Computed values

Calculations on BaIn2Sb2 (R-3m) with r²SCAN+rVV10 yield a formation energy of -0.66 eV per atom. With DFT (r2SCAN), we obtain for ScMg$_{8}$Pd$_{6}$ intermetallic (R$\bar{3}$) a formation energy of -0.57 eV per atom.